Relaxed structures from a DFT study of NH2 adsorbed on InP(100)-(2×2), ending in P dimers with one H each

They can include metastable forms and reference structures, such as a clean host or a free molecule. Learned potentials proposed many of the starting structures, and made any amorphous part.

A slab (H10In32NP40, net moment 1 μB), relaxed in r2SCAN+rVV10 with the first 36 atoms held:
83
Lattice="11.7716 0 0 0 11.7716 0 0 0 31" pbc="T T F"
H 9.888 3.954 5
H 4.827 4.875 5
H 4.002 9.84 5
H 10.713 10.761 5
P 0.841 0.858 5.992
P 7.988 2.084 5.992
P 6.727 6.744 5.992
P 2.102 7.97 5.992
P 9.548 3.659 6.342
P 5.167 5.169 6.342
P 3.662 9.545 6.342
P 11.052 11.055 6.342
In 8.865 0.208 7.516
In 11.735 2.735 7.516
In 6.096 2.969 7.502
In 8.619 5.86 7.502
In 2.979 6.093 7.516
In 5.849 8.621 7.516
In 0.21 8.854 7.502
In 2.733 11.746 7.502
P 4.414 1.472 8.81
P 10.3 7.357 8.81
P 1.472 4.414 8.851
P 7.357 10.3 8.851
P 7.357 4.414 9.139
P 1.472 10.3 9.139
P 10.3 1.472 9.177
P 4.414 7.357 9.177
In 0 0 10.48
In 5.886 0 10.48
In 2.943 2.943 10.48
In 8.829 2.943 10.48
In 0 5.886 10.48
In 5.886 5.886 10.48
In 2.943 8.829 10.48
In 8.829 8.829 10.48
P 10.25 4.475 11.949
P 1.536 1.418 11.974
P 7.286 1.522 11.974
P 4.468 4.343 11.954
P 7.42 7.319 11.972
P 1.396 7.413 11.963
P 10.354 10.231 11.955
P 4.369 10.371 11.962
In 2.936 5.872 13.243
In 8.846 11.768 13.25
In 11.769 2.957 13.266
In 5.911 8.877 13.28
In 5.85 2.931 13.596
In 8.84 5.873 13.564
In 11.753 8.834 13.591
In 2.957 11.762 13.598
P 4.398 7.38 14.628
P 10.263 1.499 14.674
P 1.478 4.412 14.674
P 7.405 10.33 14.735
P 7.321 4.446 15.13
P 4.408 1.462 15.201
P 10.313 7.319 15.165
P 1.457 10.293 15.165
In 11.738 0.3 16.342
In 5.727 6.081 16.338
In 8.453 8.664 16.291
In 8.856 2.783 16.358
In 2.684 2.997 16.391
In 0.256 5.806 16.392
In 2.984 8.57 16.361
In 6.11 11.698 16.424
P 11.04 3.673 17.569
P 3.622 5.151 17.573
P 5.153 9.516 17.566
P 0.829 2.123 17.933
P 2.089 6.734 17.926
P 6.647 7.896 17.912
P 7.767 1.105 18.024
P 9.606 11.712 18
N 9.242 9.988 18.14
H 10.083 9.504 18.458
H 8.503 9.789 18.818
H 10.7 4.01 18.902
H 4.009 4.85 18.901
H 4.823 9.831 18.907
H 10.087 0.203 19.309

A slab (H10In32NP40, net moment 1 μB), relaxed in r2SCAN+rVV10 with the first 36 atoms held:
83
Lattice="11.7716 0 0 0 11.7716 0 0 0 31" pbc="T T F"
H 9.888 3.954 5
H 4.827 4.875 5
H 4.002 9.84 5
H 10.713 10.761 5
P 0.841 0.858 5.992
P 7.988 2.084 5.992
P 6.727 6.744 5.992
P 2.102 7.97 5.992
P 9.548 3.659 6.342
P 5.167 5.169 6.342
P 3.662 9.545 6.342
P 11.052 11.055 6.342
In 8.865 0.208 7.516
In 11.735 2.735 7.516
In 6.096 2.969 7.502
In 8.619 5.86 7.502
In 2.979 6.093 7.516
In 5.849 8.621 7.516
In 0.21 8.854 7.502
In 2.733 11.746 7.502
P 4.414 1.472 8.81
P 10.3 7.357 8.81
P 1.472 4.414 8.851
P 7.357 10.3 8.851
P 7.357 4.414 9.139
P 1.472 10.3 9.139
P 10.3 1.472 9.177
P 4.414 7.357 9.177
In 0 0 10.48
In 5.886 0 10.48
In 2.943 2.943 10.48
In 8.829 2.943 10.48
In 0 5.886 10.48
In 5.886 5.886 10.48
In 2.943 8.829 10.48
In 8.829 8.829 10.48
P 7.298 1.502 11.932
P 4.444 4.357 11.92
P 10.271 4.472 11.92
P 7.417 7.327 11.932
P 1.529 1.42 11.965
P 1.414 7.409 11.965
P 10.347 10.25 11.957
P 4.368 10.351 11.957
In 8.86 0.036 13.302
In 11.728 2.922 13.294
In 2.987 5.908 13.293
In 5.855 8.794 13.302
In 5.845 2.923 13.514
In 8.869 5.905 13.515
In 11.753 8.836 13.588
In 2.961 11.764 13.587
P 1.472 4.414 14.623
P 7.357 10.301 14.632
P 10.139 1.638 14.743
P 4.576 7.192 14.743
P 7.357 4.414 14.923
P 1.472 10.3 15.148
P 4.418 1.478 15.159
P 10.296 7.351 15.159
In 11.651 0.317 16.273
In 2.685 3.019 16.344
In 0.26 5.81 16.343
In 3.064 8.512 16.273
In 8.567 8.892 16.347
In 6.148 11.709 16.347
In 8.632 2.98 16.697
In 6.084 5.849 16.696
P 5.179 9.529 17.526
P 9.536 11.072 17.526
P 11.061 3.678 17.592
P 3.655 5.151 17.592
P 0.825 2.097 17.886
P 2.119 6.732 17.886
P 7.961 0.794 17.954
N 7.357 4.416 18.042
P 6.754 8.035 17.953
H 6.778 3.854 18.666
H 7.927 4.971 18.681
H 4.803 9.867 18.848
H 9.913 10.734 18.849
H 10.884 4.081 18.94
H 3.833 4.748 18.939

A slab (H10In32NP40, net moment 1 μB), relaxed in r2SCAN+rVV10 with the first 36 atoms held:
83
Lattice="11.7716 0 0 0 11.7716 0 0 0 31" pbc="T T F"
H 9.888 3.954 5
H 4.827 4.875 5
H 4.002 9.84 5
H 10.713 10.761 5
P 0.841 0.858 5.992
P 7.988 2.084 5.992
P 6.727 6.744 5.992
P 2.102 7.97 5.992
P 9.548 3.659 6.342
P 5.167 5.169 6.342
P 3.662 9.545 6.342
P 11.052 11.055 6.342
In 8.865 0.208 7.516
In 11.735 2.735 7.516
In 6.096 2.969 7.502
In 8.619 5.86 7.502
In 2.979 6.093 7.516
In 5.849 8.621 7.516
In 0.21 8.854 7.502
In 2.733 11.746 7.502
P 4.414 1.472 8.81
P 10.3 7.357 8.81
P 1.472 4.414 8.851
P 7.357 10.3 8.851
P 7.357 4.414 9.139
P 1.472 10.3 9.139
P 10.3 1.472 9.177
P 4.414 7.357 9.177
In 0 0 10.48
In 5.886 0 10.48
In 2.943 2.943 10.48
In 8.829 2.943 10.48
In 0 5.886 10.48
In 5.886 5.886 10.48
In 2.943 8.829 10.48
In 8.829 8.829 10.48
P 1.548 1.412 11.948
P 4.454 4.357 11.947
P 10.238 4.493 11.942
P 7.422 7.313 11.948
P 10.359 10.222 11.943
P 7.279 1.533 11.957
P 1.413 7.405 11.97
P 4.364 10.361 11.957
In 0.012 2.966 13.216
In 8.811 11.741 13.226
In 2.961 5.892 13.294
In 5.867 8.812 13.272
In 2.974 0.012 13.591
In 5.849 2.957 13.585
In 8.834 5.902 13.578
In 11.751 8.819 13.592
P 10.33 1.439 14.574
P 1.454 4.415 14.645
P 7.337 10.307 14.646
P 4.522 7.259 14.701
P 7.354 4.428 15.114
P 1.484 10.293 15.134
P 4.393 1.503 15.185
P 10.27 7.375 15.18
In 8.9 2.684 16.234
In 11.711 0.248 16.333
In 0.182 5.788 16.346
In 3.091 8.602 16.295
In 6.128 11.739 16.345
In 2.67 3.046 16.4
In 8.554 8.927 16.376
In 5.891 6.027 16.62
P 11.016 3.631 17.507
P 5.166 9.602 17.54
P 9.543 11.091 17.517
P 3.612 5.17 17.581
P 2.129 6.7 17.747
P 7.991 0.897 17.84
P 0.812 2.086 17.888
P 6.728 8.072 17.95
H 6.726 3.705 18.582
N 6.845 4.715 18.597
H 10.646 3.949 18.838
H 7.829 4.895 18.773
H 4.782 9.938 18.861
H 9.871 10.786 18.859
H 6.329 5.07 19.396

A slab (H10In32NP40, net moment 1 μB), relaxed in r2SCAN+rVV10 with the first 36 atoms held:
83
Lattice="11.7716 0 0 0 11.7716 0 0 0 31" pbc="T T F"
H 9.888 3.954 5
H 4.827 4.875 5
H 4.002 9.84 5
H 10.713 10.761 5
P 0.841 0.858 5.992
P 7.988 2.084 5.992
P 6.727 6.744 5.992
P 2.102 7.97 5.992
P 9.548 3.659 6.342
P 5.167 5.169 6.342
P 3.662 9.545 6.342
P 11.052 11.055 6.342
In 8.865 0.208 7.516
In 11.735 2.735 7.516
In 6.096 2.969 7.502
In 8.619 5.86 7.502
In 2.979 6.093 7.516
In 5.849 8.621 7.516
In 0.21 8.854 7.502
In 2.733 11.746 7.502
P 4.414 1.472 8.81
P 10.3 7.357 8.81
P 1.472 4.414 8.851
P 7.357 10.3 8.851
P 7.357 4.414 9.139
P 1.472 10.3 9.139
P 10.3 1.472 9.177
P 4.414 7.357 9.177
In 0 0 10.48
In 5.886 0 10.48
In 2.943 2.943 10.48
In 8.829 2.943 10.48
In 0 5.886 10.48
In 5.886 5.886 10.48
In 2.943 8.829 10.48
In 8.829 8.829 10.48
P 1.548 1.412 11.948
P 4.454 4.357 11.947
P 10.238 4.493 11.942
P 7.422 7.313 11.948
P 10.359 10.222 11.943
P 7.279 1.533 11.957
P 1.413 7.405 11.97
P 4.364 10.362 11.957
In 0.012 2.966 13.216
In 8.811 11.742 13.226
In 2.962 5.893 13.294
In 5.867 8.813 13.272
In 2.974 0.013 13.591
In 5.849 2.958 13.585
In 8.835 5.903 13.578
In 11.751 8.819 13.592
P 10.33 1.44 14.575
P 1.455 4.415 14.645
P 7.337 10.308 14.645
P 4.523 7.26 14.701
P 7.355 4.429 15.114
P 1.484 10.293 15.134
P 4.394 1.504 15.185
P 10.271 7.375 15.18
In 8.899 2.686 16.235
In 11.712 0.25 16.333
In 0.183 5.788 16.346
In 3.092 8.603 16.294
In 6.128 11.74 16.345
In 2.671 3.047 16.401
In 8.555 8.929 16.375
In 5.893 6.028 16.62
P 11.017 3.632 17.508
P 5.166 9.604 17.54
P 9.543 11.092 17.517
P 3.616 5.17 17.582
P 2.132 6.699 17.746
P 7.991 0.898 17.841
P 0.813 2.087 17.888
P 6.729 8.074 17.95
H 6.74 3.715 18.589
N 6.863 4.724 18.598
H 10.648 3.951 18.838
H 7.85 4.9 18.761
H 4.782 9.939 18.86
H 9.871 10.786 18.86
H 6.358 5.086 19.401
